ordinary Si–O bond near the interface between the SiO$_{2}$ film and the polar surfaces of 4H-SiC (model no. 4), 1.4 Å into the amorphous SiO2 from interface 1, the Si face, (0001), of 4H-SiC against SiO2, total charge 0, reaction: Si-O + H2O → Si-OH + H-O
functional: r2SCAN + harmonic transition-state theory
remark: one path at one site in one model; only H's modes are counted; no tunnelling; not checked against measurements
ratio of forward rate constants for H and D, k$_{f}$(H)/k$_{f}$(D), at 125 °C: 3.8
ratio of forward rate constants for H and D, k$_{f}$(H)/k$_{f}$(D), at 400 °C: 2.4
kinetic isotope effect on the reverse rate constant, k$_{H}$/k$_{D}$, at 125 °C: 3.3
kinetic isotope effect on the reverse rate constant, k$_{H}$/k$_{D}$, at 400 °C: 2.2

ruthenium monosilicide (Pm$\bar{3}$m), in shear on (110) along [001], other stresses relaxed
functional: PBEsol
true shear stress at a shear strain of 1.4%: 1.09 GPa
true shear stress at a shear strain of 3.5%: 2.94 GPa
true shear stress at a shear strain of 7%: 6.40 GPa
true shear stress at a shear strain of 10.5%: 9.79 GPa

near-interface Ga dangling bond (N3 backbonds) + OH, SiO$_{2}$ on polar GaN, 0.6 Å into the GaN from interface 1, the Ga face, (0001), of GaN against SiO2
functional: HSE06
remark: one site in one model; a metastable level; a lower structure may be missing; the passivant also bonds to other atoms; its depth differs with its charge; this method missed its lab check
+2/+1 CTL relative to the GaN VBM: 0.00 eV

rutile germanium(IV) oxide (P4$_{2}$/mnm), $\mathrm{Tc_{Ge}}$, net spin 2 μB at charge +1 and 3 μB at charge 0
functional: HSE06
remark: such energies were too low in their lab check
vertical PL energy, conduction band electron captured by the defect at q = +1: 1.58 eV
optical ionization energy (vertical) for electron detrapping from charge 0: 3.32 eV
vertical emission energy for radiative capture of a hole by the defect in charge state 0: 0.46 eV
vertical hole photoionization energy of the defect in charge state +1: 2.19 eV

a-Ga-Zn-O (cation ratio Ga:Zn = 2:1), Ga atom (bonded to 4 O; 3.74 Å from the defect) at an O vacancy holding one H (charge +1; as H on metal; the missing O was bonded to 2 Ga and 1 Zn; nearest metals Ga at 1.6 Å, Zn at 1.9 Å, Ga at 2.1 Å, Zn at 3.4 Å and Zn at 3.7 Å)
functional: HSE06 on r2SCAN geometries
remark: such values missed their lab check; a learned potential made the glass
⁷¹Ga quadrupole coupling constant (C_Q): 13.2 MHz

alpha-aluminum(III) oxide, ($\mathrm{Hf_{Al}}$ + $\mathrm{Si_{Al}}$) complex, charge 0, atom: O with 1 Si at 1.72 Å and 3 Al at 1.89 to 2.13 Å, 1.7 Å from the defect
functional: HSE06 ΔSCF on r2SCAN geometries
remark: such values missed their lab check
O 1s core-level binding energy shift from the defect-free crystal: 0.59 eV

the aqueous cleavage of the In-As bond of In(OH)2(H2O)-AsH2 (a cluster model of InAs) by acid hydrolysis with H3O⁺, 2 further explicit waters, etchant at 1 mol/L, hydrolysis
functional: PBE0-D3(BJ)/SMD//B3LYP-D4
remark: this method missed its lab check; the change with temperature is unreliable; the metal has fewer neighbors than in many solids, so may react far more easily than its film; the metal may hold too few waters; ωB97M-V's barriers on metals are below measured ones
log10 of the Eyring rate constant per bond (s⁻¹) at 80 °C and 1 M etchant: -0.1
log10 of the Eyring rate constant per bond (s⁻¹) at 160 °C and 1 M etchant: 2.2

wurtzite AlN (P63mc), Ga on Al's site next to interstitial N, charge +3, C1 symmetry, local vibrational mode: the only one, mainly a stretch of N-N
functional: PBEsol at r2SCAN's lattice
remark: the structure may be metastable in r2SCAN
harmonic vibrational frequency: 2044 cm^-1

hydroxylated hexagonal La2O3(0001), with 10.0 OH per nm², surface O atom (bonded to H and 2 La; donating an H bond to S; 0.1 Å below the adsorbate-free surface's top heavy atom; one of 2 alike) beside reacted H2S (split into SH (on La) and H (on O)), coverage 0.83 per nm²
functional: HSE06 ΔSCF on r2SCAN+rVV10 geometries
remark: its lab check passed, but had no case like this; one of several forms of this termination; the surface is metastable, as it has a lower form; the substrate's O line converged slowly; other products may be lower; a little less sure, as it converged slowly
O 1s binding energy shift relative to the substrate peak: 1.51 eV

Pca2₁ Hf$_{0.5}$Zr$_{0.5}$O$_{2}$ with 12.5% Gd on cation sites, compensated by vacancies on 3.12% of O sites, (111) film at +2% biaxial strain, one quasi-random Hf14Zr14Gd4O62 cell, lowest unconstrained path found for polarization reversal in 32 formula units
functional: HSE06 on r2SCAN+rVV10 geometries
remark: not checked against measurements; the polar phase is strongly distorted
switching barrier E$_{b}$: 53.8 meV per formula unit

SiH$_{3}$* on Co/Si-terminated CoSi(100) precovered with 3.4 CO/nm², 1.17 nm² cell
functional: RPBE//rev-vdW-DF2
remark: the same calculation in rev-vdW-DF2 missed its lab check on clean surfaces
formation energy (reference species: SiH$_{4}$(g), H$_{2}$(g)): -0.71 eV
weakening of adsorption relative to the clean surface (positive if weaker): -0.05 eV

clean Ge(100)-p(2×2) with buckled dimers, C atom (bonded to H, N and C; C-N 1.34 Å, C-C 1.41 Å) of intact adsorbed pyrrole, coverage 0.78 per nm²
functional: r2SCAN+rVV10
interatomic distance between bonded C and H atoms: 1.08 Å
height h above the top non-H atom of the adsorbate-free slab: 1.3 Å

reaction Ru(C6H6)(chd)* → Ru(C6H6)* + chd* on Ru(10-15) precovered with 5.9 CO per nm², 1.69 nm² cell, chd: 1,3-cyclohexadiene
functional: r2SCAN+rVV10//rev-vdW-DF2
remark: the same calculation in rev-vdW-DF2 missed its lab check on clean surfaces' barriers; the barrier may be too high, as the path starts above the reactants' lowest state; any barrier to entering the layer is left out; DFT didn't follow the whole path
apparent activation energy relative to the gas-phase reactant: -2.96 eV

an extra Sr atom in amorphous La2O3, charge +2, Fermi level at mid-gap, mean over cells' lowest sites
functional: HSE06 on r2SCAN geometries
remark: not checked against measurements; a learned potential made the glass; the glass settled further in some cells; this method may prefer other sites
insertion energy relative to an isolated Sr atom: -6.51 eV

rutile tin(IV) oxide, $\mathrm{Ca_{Sn}}$, charge 0, spin 1, about C2v symmetry, nucleus: Sn with 6 O at 2.00 to 2.09 Å, 3.67 Å from the atom with the most spin, mean of 4 alike
functional: HSE06
remark: the isotropic part lacks core polarization
Fermi contact term of the ¹¹⁹Sn hyperfine interaction: 7.73 MHz
A$_{dip}$(¹¹⁹Sn) (A∥ = A$_{iso}$ + 2A_dip): -0.53 MHz

amorphous indium gallium zinc oxide with an atomic ratio of In:Ga:Zn = 3:1:2, nearest metal to an H on metal at an O vacancy holding one H (charge +1)
functional: HSE06 ΔSCF on r2SCAN geometries
remark: not checked against measurements; a learned potential made the glass; some sites include a lasting rearrangement of the glass
Zn 2p binding energy shift scatter (1σ, 9 sites where the selected atom is Zn): 0.18 eV

Pca2₁ Hf$_{0.5}$Zr$_{0.5}$O$_{2}$ with 6.25% Sr on cation sites, compensated by vacancies on 3.12% of O sites, clamped to the polar phase's (111) plane at 0% biaxial strain, in its own lowest orientation, one quasi-random Hf15Zr15Sr2O62 cell
functional: r2SCAN+rVV10
remark: not checked against measurements
pseudocubic short-axis length: 5.047 Å
median of the three pseudocubic lattice parameters: 5.114 Å
long-axis lattice parameter of the pseudocubic cell: 5.272 Å

S in fcc Ir: grain-boundary diffusion, Σ9 (114)[1$\bar{1}$0] symmetric tilt
functional: PBEsol
remark: the same calculation in r2SCAN missed its lab check
E$_{seg}$ relative to the most stable bulk Ir site (negative = bound): -1.70 eV

Si(100)-(2×1), with one NH2 and one H on each dimer, and every NH2 on the same side of the row, F atom (in F4S, which has no bond to the surface; bonded to S; one of 2 alike) of reacted SF6 (split into F4S (with no bond to the surface) and 2 × F (on Si)), coverage 0.85 per nm²
functional: r2SCAN+rVV10
remark: other products may be lower
interatomic distance between bonded F and S atoms: 1.57 Å
height h above the top non-H atom of the adsorbate-free slab: 3.3 Å

a-HfO$_{2}$ on a-Al$_{2}$O$_{3}$, O atom (bonded to 1 Al at 1.74 Å and 2 Hf at 2.07 to 2.12 Å; 2.3 Å from the defect's centre; 0.5 Å into the amorphous Al2O3 from the interface) at an O vacancy (charge 0; 1.9 Å into the amorphous Al2O3 from the interface) in a stack
functional: HSE06 ΔSCF
remark: atoms' shifts narrowly missed their lab check; one small model of the interface
O 1s binding energy shift relative to the average inside the defect-free amorphous Al$_{2}$O$_{3}$: -0.14 eV

HfSiO4 (I41/amd), N on O's site next to N on O's site, charge +1, spin 1/2, about C1 symmetry, nucleus: N with 1 N at 1.37 Å, 1 Si at 1.78 Å and 1 Hf at 2.14 Å, part of the defect and with the most spin
functional: PBEsol on HSE06 geometries
remark: a lower, rearranged state exists
¹⁴N isotropic hyperfine coupling constant: 16.8 MHz
dipolar hyperfine coupling T of ¹⁴N (A∥ = A$_{iso}$ + 2T): 26.7 MHz
quadrupolar coupling constant C$_{Q}$ for nitrogen-14: -3.84 MHz
atomic spin population (Voronoi partitioning): 0.529 electrons

Au-atom interstitial in amorphous SiCN:H film material with hydrogen concentration of 39 at.%, charge +1, Fermi level at mid-gap, mean over cells' lowest sites
functional: r2SCAN+rVV10 on r2SCAN geometries
remark: not checked against measurements; the glass is a bond-switching model
E$_{sol}$ vs. bulk Au: 2.19 eV
insertion energy relative to an isolated Au atom: -1.63 eV

free-standing HfO$_{2}$ slab (parent phase: polar orthorhombic Pca21, orientation: (010), cation layers: 6), polar axis c, with 2 × (O replaced by NH) on each face per 26 Å² cell
functional: r2SCAN+rVV10
remark: not checked against measurements
ECoN in cation layer 1 from the surface (mean of both sides): 5.7

platinum (Fm$\bar{3}$m), kink in a close-packed, triangular-microfaceted step of type B bounding the (111) terrace, unreconstructed, from the vicinal (13 15 7) surface with kinks 9.7 Å apart and terraces 8.0 Å wide, for the Pt atom with 10 neighbours within 3.32 Å
functional: PBEsol
displacement u$_{⊥}$ from the bulk lattice site (normal to the vicinal plane, positive outwards): 0.17 Å
mean bond-length relaxation (d − d$_{bulk}$)/d$_{bulk}$: 0.4 %
occupied d-band center relative to the Fermi level: -2.90 eV

the reaction Al(CH3CH(CH2)CH3)(dmap)* → Al(CH3CH(CH2)CH3)* + dmap* on Al-terminated Ni2Al3(10-11), dmap: 1-dimethylamino-2-propoxide
functional: r2SCAN+rVV10//rev-vdW-DF2
remark: this method puts whole depositions too far uphill
reaction energy at infinite separation of the adsorbed species: -0.20 eV

ligand-exchange pathway from RuH(O)F$_{3}$ + SiH$_{4}$ to RuH$_{2}$(O)F$_{2}$ + SiH$_{3}$F in the gas phase
functional: PW6B95-D3(BJ)//ωB97X-D3(BJ)
remark: not checked against measurements; a species has a lower, rearranged form
enthalpy of activation at 298 K (singlet pathway, from separated reactants): 44.9 kJ/mol

amorphous indium gallium zinc oxide with an atomic ratio of In:Ga:Zn = 1:3:2, O atom (bonded to 1 In, 1 Ga and 1 Zn; 3.07 Å from the defect) at an O vacancy holding one H (charge +1; as H on metal; the missing O was bonded to 2 In and 1 Ga; nearest metals In at 1.9 Å, In at 2.1 Å, Ga at 2.8 Å, Zn at 3.3 Å and Ga at 3.4 Å)
functional: LAK on r2SCAN geometries
remark: such values missed their lab check; a learned potential made the glass
¹⁷O C_Q: -3.86 MHz

clean (100) facet of the cubic polymorph of TaN (distorted structure), surface Ta atom (bonded to 5 N, and to N of the adsorbate; 0.3 Å below the adsorbate-free surface's top heavy atom; Ta-N 2.21 to 2.48 Å, Ta-adsorbate N 1.99 Å; one of 2 alike) beside reacted W(NtBu)2(NMe2)2 (split into C10H24N3W (on N and Ta) and C2H6N (on Ta)), coverage 0.65 per nm²
functional: r2SCAN ΔSCF on r2SCAN+rVV10 geometries
remark: its lab check passed, but had no case like this; the thin slab distorts; the surface is metastable, as it has a lower form; the slab is probably too thin, so it may be 0.4 eV off; its calibration, in a metal, may not carry over; other products may be lower
Ta 4f7/2 BE (vs. E$_{F}$, one-point calibration to experiment): 24.15 eV

2H-MoSe2 (P63/mmc) with Fe on 4.17% of the Mo sites (6.7×10²⁰ cm⁻³), bulk layered crystal, periodic array of neutral dopants, at the undoped r2SCAN+rVV10 lattice, site symmetry mm2, no spin-orbit coupling
functional: TASK on r2SCAN+rVV10 geometries
remark: not checked against measurements; another form is close in energy, and other methods may prefer it; other states lie between the host-like edges
computed doping-induced band gap change between the host-like band edges: -0.062 eV

initially bare monoclinic WO$_{3}$ (001) surface after exchanging 0.9 O nm⁻² for 2 F apiece, 1.08 nm² cell
functional: r2SCAN+rVV10
q_W from Bader analysis before modification, averaged over surface W that will bond to 1 added F: 3.17 e
mean net atomic charge (Bader) after modification, surface W with 1 added F neighbours: 3.17 e
initial mean bond distance to back-bonded O neighbours, intact bonds, for surface W that takes up 1 added F: 1.872 Å
average length of the unbroken W–O back bonds after surface modification, for surface W atoms with 1 added F attached: 1.867 Å

Br substituting for one Ti atom at a depth of 3.1 Å in Si/Ti-terminated TiSi(210), axes b < c < a, Br relaxes off the site
functional: rev-vdW-DF2
height of Br relative to the top atomic plane of the clean surface: -2.29 Å
Br displacement from the ideal lattice site: 1.01 Å
nearest-neighbor Br–Ti distance: 2.47 Å
nearest-neighbor Br–Si distance: 2.55 Å
Br Bader charge: -0.69 e
maximum relaxation distance of any host atom: 0.97 Å

adsorbate-free Mo(110), band of the up-and-down vibration of H bonded to three Mo (mixed with the in-plane vibration of H bonded to three Mo; one mode per cell) at the reacting site after the step Et* → CH2=CH2* + H* (earlier: Et is adsorbed alone), 1.1 nm² cell
functional: r2SCAN+rVV10
remark: not checked against measurements; the product may have lower forms
infrared intensity per cell for polarization perpendicular to the surface: 0.5 km/mol